Relaxed structures from a DFT study of Re on Pt's site at the 1/2⟨110⟩ 60° dislocation in Pt (Fm-3m)

They can include metastable forms and reference structures, such as a clean host or a free molecule. Learned potentials proposed many of the starting structures, and made any amorphous part.

The defect in the dipole's cell (Pt629Re), relaxed in PBEsol with the first 423 atoms held:
630
Lattice="42.2779 0 -0.6929 1.1936 27.1104 0.6847 0 0 8.3149" pbc="T T T"
Pt 19.886 1.14 -0.294
Pt 26.504 3.087 -0.287
Pt 40.86 10.074 -0.264
Pt 42.398 12.442 -0.335
Pt 14.929 1.365 -0.198
Pt 28.166 5.28 -0.194
Pt 23.306 5.441 -0.23
Pt 25.012 7.633 -0.173
Pt 39.349 7.726 -0.17
Pt 31.406 2.979 -0.138
Pt 41.211 3.319 -0.053
Pt 33.006 5.25 -0.098
Pt 37.839 5.403 -0.083
Pt 29.799 7.508 -0.136
Pt 34.577 7.553 -0.115
Pt 39.685 1.034 0.012
Pt 36.293 3.096 -0.031
Pt 6.497 8.136 0.16
Pt 19.104 19.406 0.208
Pt 3.283 10.302 0.276
Pt 1.832 7.935 0.397
Pt 19.376 26.111 0.375
Pt 3.902 3.552 0.641
Pt 0.425 5.613 0.55
Pt 2.385 1.282 0.67
Pt 5.384 5.79 0.67
Pt 7.409 1.505 0.841
Pt 42.799 23.824 0.782
Pt 39.347 25.862 0.753
Pt 22.359 1.022 1.047
Pt 17.409 1.259 1.143
Pt 24.053 3.176 1.091
Pt 40.049 12.33 1.115
Pt 41.607 14.702 1.062
Pt 12.444 1.446 1.191
Pt 28.954 3.017 1.151
Pt 19.124 3.394 1.151
Pt 9.064 3.68 1.159
Pt 30.59 5.237 1.244
Pt 25.738 5.352 1.16
Pt 20.866 5.542 1.173
Pt 15.929 5.752 1.247
Pt 27.405 7.556 1.227
Pt 22.625 7.728 1.214
Pt 41.734 7.829 1.162
Pt 38.498 9.97 1.181
Pt 33.849 3.011 1.324
Pt 14.135 3.605 1.255
Pt 35.419 5.313 1.308
Pt 40.266 5.507 1.277
Pt 10.762 5.854 1.346
Pt 32.19 7.507 1.269
Pt 36.963 7.631 1.253
Pt 17.899 7.949 1.26
Pt 13.284 8.148 1.343
Pt 19.616 10.17 1.302
Pt 37.2 0.908 1.405
Pt 42.171 1.156 1.377
Pt 38.747 3.204 1.353
Pt 8.763 8.133 1.436
Pt 14.958 10.408 1.369
Pt 21.236 12.392 1.36
Pt 16.558 12.638 1.411
Pt 2.049 26.11 1.411
Pt 7.009 26.345 1.436
Pt 10.299 10.499 1.458
Pt 11.866 12.784 1.473
Pt 18.149 14.861 1.467
Pt 13.451 15.044 1.499
Pt 8.742 15.061 1.545
Pt 15.062 17.283 1.539
Pt 10.327 17.362 1.539
Pt 7.154 19.589 1.536
Pt 3.893 21.74 1.505
Pt 8.726 21.892 1.52
Pt 5.439 24.047 1.453
Pt 5.625 10.413 1.583
Pt 7.17 12.741 1.56
Pt 4.032 14.919 1.631
Pt 5.595 17.263 1.58
Pt 2.381 19.417 1.591
Pt 16.719 19.502 1.596
Pt 11.931 19.631 1.558
Pt 13.566 21.857 1.617
Pt 10.327 24.161 1.561
Pt 4.186 8.041 1.68
Pt 0.937 10.184 1.742
Pt 2.468 12.557 1.679
Pt 0.869 17.07 1.684
Pt 18.426 21.693 1.653
Pt 20.14 23.853 1.695
Pt 15.229 24.049 1.711
Pt 21.849 25.993 1.715
Pt 11.971 26.372 1.709
Pt 16.908 26.219 1.792
Pt 2.878 5.714 1.933
Pt 1.406 3.435 2.005
Pt 4.893 1.414 2.082
Pt 41.839 25.987 2.124
Pt 6.46 3.672 2.175
Pt 42.273 19.314 2.337
Pt 42.398 12.442 2.437
Pt 19.886 1.14 2.478
Pt 9.943 1.492 2.474
Pt 26.504 3.087 2.484
Pt 21.594 3.28 2.498
Pt 23.306 5.441 2.541
Pt 40.859 10.074 2.507
Pt 14.929 1.365 2.573
Pt 31.406 2.979 2.634
Pt 16.637 3.508 2.587
Pt 28.166 5.28 2.577
Pt 18.411 5.65 2.59
Pt 8.079 5.824 2.644
Pt 29.799 7.508 2.636
Pt 25.012 7.633 2.599
Pt 39.349 7.726 2.602
Pt 20.252 7.835 2.617
Pt 36.293 3.096 2.741
Pt 41.211 3.319 2.719
Pt 11.615 3.668 2.662
Pt 33.006 5.25 2.674
Pt 37.839 5.403 2.688
Pt 13.394 5.828 2.683
Pt 34.577 7.553 2.657
Pt 15.576 8.061 2.684
Pt 21.955 10.049 2.667
Pt 17.285 10.295 2.717
Pt 39.685 1.034 2.783
Pt 11.017 8.177 2.773
Pt 12.629 10.482 2.798
Pt 18.898 12.518 2.77
Pt 14.214 12.732 2.826
Pt 2.986 23.939 2.84
Pt 4.534 26.236 2.789
Pt 6.497 8.136 2.932
Pt 7.97 10.47 2.898
Pt 9.519 12.784 2.899
Pt 15.803 14.967 2.87
Pt 11.096 15.078 2.904
Pt 17.423 17.193 2.923
Pt 7.96 17.331 2.938
Pt 12.695 17.344 2.923
Pt 4.767 19.512 2.939
Pt 9.541 19.634 2.925
Pt 1.466 21.637 2.916
Pt 6.312 21.83 2.886
Pt 11.142 21.902 2.95
Pt 7.883 24.131 2.87
Pt 9.486 26.403 2.935
Pt 3.283 10.302 3.048
Pt 4.817 12.664 3.001
Pt 6.387 15.004 2.968
Pt 3.231 17.173 3.01
Pt 19.104 19.406 2.98
Pt 14.325 19.58 2.967
Pt 15.994 21.783 3.035
Pt 12.779 24.121 3.044
Pt 1.679 14.814 3.077
Pt 17.681 23.958 3.103
Pt 19.376 26.111 3.147
Pt 1.832 7.935 3.169
Pt 14.443 26.308 3.173
Pt 0.425 5.613 3.322
Pt 2.385 1.282 3.441
Pt 3.902 3.552 3.412
Pt 5.385 5.79 3.442
Pt 39.347 25.862 3.524
Pt 7.409 1.505 3.613
Pt 42.799 23.824 3.553
Pt 22.359 1.022 3.818
Pt 41.607 14.702 3.833
Pt 17.409 1.259 3.915
Pt 28.954 3.017 3.923
Pt 24.053 3.176 3.863
Pt 19.124 3.394 3.923
Pt 9.064 3.68 3.931
Pt 25.738 5.352 3.931
Pt 20.866 5.543 3.944
Pt 41.734 7.829 3.933
Pt 40.049 12.33 3.886
Pt 12.444 1.446 3.963
Pt 14.135 3.605 4.027
Pt 30.59 5.237 4.016
Pt 40.266 5.507 4.048
Pt 15.929 5.752 4.018
Pt 32.19 7.507 4.04
Pt 27.405 7.556 3.998
Pt 36.963 7.631 4.025
Pt 22.625 7.728 3.986
Pt 17.9 7.949 4.032
Pt 38.498 9.97 3.953
Pt 42.171 1.156 4.149
Pt 33.849 3.011 4.096
Pt 38.747 3.204 4.125
Pt 35.419 5.313 4.079
Pt 10.763 5.854 4.118
Pt 13.284 8.148 4.114
Pt 19.616 10.17 4.074
Pt 14.958 10.408 4.14
Pt 21.236 12.392 4.132
Pt 37.2 0.908 4.177
Pt 8.763 8.133 4.208
Pt 10.299 10.499 4.23
Pt 16.558 12.638 4.183
Pt 11.866 12.784 4.245
Pt 18.149 14.861 4.239
Pt 5.439 24.047 4.225
Pt 2.049 26.11 4.182
Pt 7.009 26.345 4.208
Pt 7.17 12.741 4.331
Pt 13.451 15.044 4.271
Pt 8.742 15.061 4.316
Pt 15.062 17.283 4.311
Pt 10.327 17.362 4.311
Pt 7.153 19.589 4.308
Pt 11.931 19.631 4.33
Pt 3.893 21.74 4.277
Pt 8.726 21.892 4.292
Pt 10.327 24.161 4.332
Pt 5.625 10.413 4.355
Pt 2.468 12.557 4.45
Pt 4.032 14.919 4.403
Pt 5.595 17.263 4.352
Pt 2.381 19.417 4.362
Pt 16.719 19.502 4.367
Pt 18.426 21.693 4.425
Pt 13.566 21.857 4.389
Pt 4.186 8.041 4.452
Pt 0.937 10.184 4.514
Pt 0.869 17.07 4.456
Pt 20.14 23.853 4.467
Pt 15.229 24.049 4.482
Pt 21.849 25.992 4.487
Pt 11.971 26.372 4.48
Pt 16.908 26.219 4.564
Pt 2.878 5.714 4.705
Pt 1.406 3.435 4.777
Pt 4.894 1.414 4.854
Pt 6.46 3.672 4.947
Pt 41.839 25.987 4.895
Pt 42.273 19.314 5.109
Pt 19.886 1.14 5.25
Pt 9.943 1.492 5.246
Pt 42.398 12.442 5.208
Pt 14.929 1.365 5.345
Pt 26.504 3.087 5.256
Pt 21.594 3.28 5.27
Pt 28.166 5.28 5.349
Pt 23.306 5.441 5.313
Pt 40.859 10.074 5.279
Pt 31.406 2.979 5.406
Pt 16.638 3.508 5.359
Pt 11.615 3.668 5.433
Pt 33.006 5.25 5.445
Pt 18.412 5.65 5.362
Pt 8.079 5.824 5.416
Pt 29.799 7.508 5.408
Pt 25.012 7.633 5.37
Pt 34.577 7.553 5.428
Pt 39.349 7.726 5.373
Pt 20.252 7.835 5.389
Pt 21.955 10.049 5.439
Pt 36.293 3.096 5.513
Pt 41.211 3.319 5.491
Pt 37.839 5.403 5.46
Pt 13.394 5.828 5.455
Pt 15.576 8.061 5.456
Pt 11.017 8.177 5.545
Pt 17.285 10.295 5.489
Pt 18.898 12.518 5.542
Pt 39.685 1.034 5.555
Pt 12.629 10.482 5.569
Pt 14.214 12.732 5.597
Pt 15.803 14.967 5.641
Pt 2.986 23.939 5.612
Pt 7.883 24.131 5.642
Pt 4.534 26.236 5.56
Pt 6.497 8.136 5.703
Pt 7.97 10.47 5.67
Pt 9.519 12.784 5.67
Pt 6.387 15.004 5.739
Pt 11.096 15.078 5.675
Pt 17.423 17.193 5.695
Pt 7.96 17.331 5.71
Pt 12.695 17.344 5.695
Pt 4.767 19.512 5.711
Pt 9.541 19.634 5.697
Pt 14.325 19.58 5.739
Pt 1.465 21.637 5.688
Pt 6.312 21.83 5.658
Pt 11.142 21.902 5.722
Pt 9.486 26.403 5.706
Pt 3.283 10.302 5.819
Pt 4.817 12.664 5.772
Pt 1.679 14.814 5.848
Pt 3.231 17.173 5.782
Pt 19.104 19.406 5.751
Pt 15.994 21.783 5.807
Pt 12.779 24.121 5.815
Pt 1.832 7.935 5.94
Pt 17.68 23.958 5.875
Pt 19.376 26.111 5.919
Pt 14.443 26.308 5.944
Pt 0.425 5.613 6.093
Pt 2.385 1.282 6.213
Pt 3.902 3.552 6.184
Pt 5.385 5.79 6.213
Pt 42.799 23.824 6.325
Pt 39.347 25.862 6.296
Pt 7.409 1.505 6.384
Pt 22.359 1.022 6.59
Pt 24.053 3.176 6.634
Pt 41.607 14.702 6.605
Pt 17.409 1.259 6.687
Pt 12.444 1.446 6.735
Pt 28.954 3.017 6.695
Pt 19.124 3.394 6.695
Pt 9.064 3.68 6.702
Pt 25.738 5.352 6.703
Pt 20.866 5.543 6.716
Pt 41.734 7.829 6.705
Pt 38.498 9.97 6.725
Pt 40.049 12.33 6.658
Pt 14.135 3.605 6.798
Pt 30.59 5.237 6.788
Pt 40.266 5.507 6.82
Pt 15.929 5.752 6.79
Pt 32.19 7.507 6.812
Pt 27.405 7.556 6.77
Pt 36.963 7.631 6.797
Pt 22.625 7.728 6.758
Pt 17.9 7.949 6.803
Pt 19.616 10.17 6.846
Pt 37.2 0.908 6.948
Pt 42.171 1.156 6.921
Pt 33.849 3.011 6.867
Pt 38.747 3.204 6.897
Pt 35.419 5.313 6.851
Pt 10.762 5.854 6.889
Pt 13.284 8.148 6.886
Pt 14.958 10.408 6.912
Pt 21.236 12.392 6.904
Pt 8.763 8.133 6.98
Pt 10.299 10.499 7.002
Pt 16.558 12.638 6.954
Pt 11.866 12.784 7.017
Pt 18.149 14.861 7.011
Pt 13.451 15.044 7.042
Pt 3.893 21.74 7.048
Pt 5.439 24.047 6.996
Pt 2.049 26.11 6.954
Pt 7.009 26.345 6.979
Pt 5.625 10.413 7.126
Pt 7.17 12.741 7.103
Pt 8.742 15.061 7.088
Pt 5.595 17.263 7.123
Pt 15.062 17.283 7.083
Pt 10.327 17.362 7.083
Pt 2.381 19.417 7.134
Pt 16.719 19.502 7.139
Pt 7.153 19.589 7.08
Pt 11.931 19.631 7.101
Pt 8.726 21.892 7.063
Pt 10.327 24.161 7.104
Pt 4.186 8.041 7.224
Pt 2.468 12.557 7.222
Pt 4.032 14.919 7.174
Pt 0.869 17.07 7.227
Pt 18.426 21.693 7.196
Pt 13.566 21.857 7.16
Pt 20.14 23.853 7.239
Pt 0.937 10.184 7.286
Pt 15.229 24.049 7.254
Pt 21.849 25.992 7.259
Pt 16.908 26.219 7.336
Pt 11.971 26.372 7.252
Pt 1.406 3.435 7.549
Pt 2.878 5.714 7.477
Pt 4.893 1.414 7.625
Pt 6.46 3.672 7.718
Pt 41.839 25.987 7.667
Pt 42.273 19.314 7.88
Pt 9.943 1.492 8.018
Pt 21.594 3.28 8.042
Pt 16.637 3.508 8.131
Pt 18.411 5.65 8.134
Pt 11.615 3.668 8.205
Pt 8.079 5.824 8.187
Pt 13.393 5.828 8.227
Pt 20.252 7.835 8.16
Pt 15.576 8.061 8.227
Pt 21.955 10.049 8.211
Pt 11.017 8.177 8.317
Pt 17.285 10.295 8.261
Pt 12.629 10.482 8.341
Pt 18.898 12.518 8.314
Pt 4.533 26.236 8.332
Pt 7.97 10.47 8.442
Pt 14.214 12.732 8.369
Pt 9.519 12.784 8.442
Pt 15.803 14.967 8.413
Pt 11.096 15.078 8.447
Pt 6.312 21.83 8.429
Pt 2.986 23.939 8.384
Pt 7.883 24.131 8.414
Pt 4.817 12.664 8.544
Pt 6.387 15.004 8.511
Pt 17.423 17.193 8.467
Pt 7.96 17.331 8.482
Pt 12.695 17.344 8.467
Pt 4.767 19.512 8.483
Pt 9.541 19.634 8.468
Pt 14.325 19.58 8.511
Pt 1.465 21.637 8.46
Pt 11.142 21.902 8.493
Pt 9.485 26.403 8.478
Pt 1.679 14.814 8.62
Pt 3.231 17.173 8.554
Pt 15.994 21.783 8.578
Pt 17.68 23.958 8.647
Pt 12.779 24.121 8.587
Pt 14.443 26.308 8.716
Pt 24.828 0.917 -0.368
Pt 29.765 0.761 -0.281
Pt 39.26 14.588 -0.259
Pt 36.134 9.88 -0.159
Pt 37.696 12.225 -0.21
Pt 31.401 9.782 -0.118
Pt 26.668 9.854 -0.117
Pt 28.278 12.106 -0.079
Pt 32.985 12.085 -0.121
Pt 29.864 14.377 -0.051
Pt 34.56 14.401 -0.135
Pt 31.44 16.68 -0.052
Pt 34.722 0.798 -0.014
Pt 23.578 12.271 -0.045
Pt 25.174 14.495 0.009
Pt 32.931 19.031 -0.037
Pt 20.491 14.739 0.06
Pt 26.77 16.736 0.055
Pt 22.111 16.961 0.119
Pt 28.455 19.014 0.054
Pt 23.823 19.183 0.164
Pt 25.796 21.385 0.177
Pt 20.866 21.592 0.249
Pt 27.6 23.539 0.17
Pt 29.3 25.682 0.239
Pt 32.655 23.433 0.267
Pt 22.612 23.74 0.27
Pt 24.328 25.877 0.279
Pt 34.317 25.635 0.582
Pt 36.345 21.348 0.755
Pt 37.828 23.593 0.779
Pt 41.307 21.532 0.87
Pt 27.294 0.827 1.027
Pt 39.9 19.209 1.015
Pt 38.447 16.842 1.142
Pt 35.34 12.136 1.226
Pt 36.91 14.479 1.193
Pt 32.242 0.734 1.259
Pt 29.034 9.797 1.27
Pt 33.769 9.807 1.253
Pt 24.307 9.941 1.271
Pt 30.633 12.067 1.289
Pt 25.927 12.168 1.324
Pt 32.209 14.36 1.296
Pt 33.76 16.671 1.294
Pt 35.224 18.999 1.259
Pt 27.514 14.405 1.369
Pt 22.831 14.612 1.422
Pt 29.089 16.649 1.405
Pt 30.703 18.929 1.378
Pt 24.44 16.837 1.476
Pt 19.771 17.081 1.525
Pt 26.144 19.073 1.515
Pt 28.313 21.308 1.511
Pt 30.116 23.438 1.53
Pt 21.468 19.296 1.575
Pt 33.667 21.307 1.579
Pt 23.314 21.484 1.604
Pt 25.095 23.629 1.607
Pt 26.809 25.773 1.622
Pt 31.782 25.63 1.722
Pt 35.266 23.469 2.019
Pt 36.833 25.729 2.11
Pt 40.325 23.71 2.187
Pt 38.855 21.432 2.255
Pt 24.827 0.917 2.403
Pt 40.792 16.96 2.448
Pt 29.763 0.761 2.49
Pt 39.26 14.587 2.513
Pt 37.555 19.101 2.498
Pt 36.133 9.878 2.613
Pt 37.696 12.224 2.562
Pt 34.554 14.395 2.635
Pt 36.103 16.731 2.607
Pt 31.401 9.778 2.654
Pt 26.668 9.853 2.655
Pt 28.279 12.093 2.696
Pt 32.988 12.065 2.651
Pt 23.579 12.27 2.726
Pt 29.864 14.35 2.723
Pt 31.426 16.634 2.739
Pt 34.719 0.796 2.756
Pt 25.169 14.495 2.783
Pt 20.491 14.739 2.832
Pt 26.762 16.729 2.827
Pt 28.448 18.987 2.844
Pt 32.938 19 2.761
Pt 30.961 21.241 2.824
Pt 22.11 16.958 2.891
Pt 23.805 19.181 2.935
Pt 25.784 21.38 2.948
Pt 27.599 23.533 2.938
Pt 20.863 21.591 3.022
Pt 32.653 23.434 3.04
Pt 22.61 23.74 3.042
Pt 29.293 25.689 3.013
Pt 24.326 25.876 3.05
Pt 34.311 25.631 3.35
Pt 36.361 21.346 3.525
Pt 37.83 23.594 3.55
Pt 41.307 21.532 3.64
Pt 27.294 0.828 3.801
Pt 39.9 19.209 3.79
Pt 38.446 16.842 3.913
Pt 32.244 0.735 4.03
Pt 29.034 9.796 4.043
Pt 33.769 9.806 4.03
Pt 24.306 9.941 4.043
Pt 35.341 12.136 3.998
Pt 36.91 14.478 3.962
Pt 35.222 19.002 4.022
Pt 30.632 12.064 4.064
Pt 25.926 12.168 4.097
Pt 27.515 14.406 4.141
Pt 32.208 14.359 4.071
Pt 33.758 16.675 4.069
Pt 22.831 14.613 4.195
Pt 29.09 16.652 4.165
Pt 24.442 16.839 4.25
Pt 30.691 18.939 4.226
Pt 19.772 17.082 4.297
Pt 26.147 19.073 4.276
Pt 28.324 21.311 4.276
Pt 33.701 21.31 4.34
Pt 30.118 23.433 4.31
Pt 21.47 19.297 4.351
Pt 23.317 21.485 4.377
Pt 25.097 23.629 4.378
Pt 26.809 25.774 4.393
Pt 31.784 25.631 4.493
Pt 35.278 23.476 4.79
Pt 36.837 25.732 4.88
Pt 38.858 21.43 5.028
Pt 40.327 23.71 4.958
Pt 24.828 0.917 5.175
Pt 40.792 16.959 5.219
Pt 29.765 0.761 5.262
Pt 37.696 12.225 5.333
Pt 39.26 14.588 5.284
Pt 37.542 19.104 5.269
Pt 31.401 9.781 5.427
Pt 26.669 9.854 5.426
Pt 36.134 9.88 5.385
Pt 32.985 12.083 5.422
Pt 34.559 14.401 5.403
Pt 36.109 16.733 5.375
Pt 34.723 0.799 5.528
Pt 28.278 12.104 5.47
Pt 23.578 12.271 5.498
Pt 29.863 14.372 5.498
Pt 31.433 16.673 5.53
Pt 25.175 14.496 5.556
Pt 20.491 14.739 5.604
Pt 26.774 16.738 5.599
Pt 28.454 19.024 5.642
Pt 32.928 19.029 5.561
Pt 31.027 21.202 5.621
Pt 22.112 16.962 5.662
Pt 23.825 19.184 5.704
Pt 25.804 21.387 5.72
Pt 27.602 23.541 5.707
Pt 20.867 21.593 5.794
Pt 32.669 23.44 5.805
Pt 22.613 23.74 5.815
Pt 29.301 25.682 5.782
Pt 24.328 25.877 5.822
Pt 34.321 25.639 6.122
Pt 36.362 21.353 6.298
Pt 37.836 23.596 6.321
Pt 41.307 21.532 6.413
Pt 27.297 0.826 6.571
Pt 39.897 19.21 6.561
Pt 36.911 14.481 6.735
Pt 38.447 16.846 6.685
Pt 32.246 0.736 6.802
Pt 29.034 9.8 6.814
Pt 33.768 9.813 6.799
Pt 24.304 9.937 6.813
Pt 30.632 12.072 6.835
Pt 35.34 12.14 6.77
Pt 32.211 14.369 6.842
Pt 33.783 16.672 6.836
Pt 35.229 19.008 6.793
Pt 25.922 12.162 6.868
Pt 27.522 14.424 6.913
Pt 29.116 16.726 6.945
Pt 22.832 14.614 6.965
Pt 24.443 16.838 7.019
Re 30.688 18.889 6.951
Pt 19.772 17.082 7.069
Pt 26.143 19.078 7.054
Pt 21.474 19.298 7.12
Pt 28.335 21.345 7.053
Pt 33.7 21.332 7.12
Pt 23.323 21.484 7.147
Pt 30.14 23.45 7.077
Pt 25.1 23.631 7.15
Pt 26.812 25.776 7.166
Pt 31.795 25.635 7.266
Pt 35.28 23.481 7.563
Pt 40.326 23.709 7.731
Pt 36.839 25.733 7.653
Pt 38.854 21.431 7.801
Pt 40.793 16.96 7.99
Pt 37.541 19.105 8.045
Pt 36.11 16.733 8.153
Pt 30.963 21.195 8.328
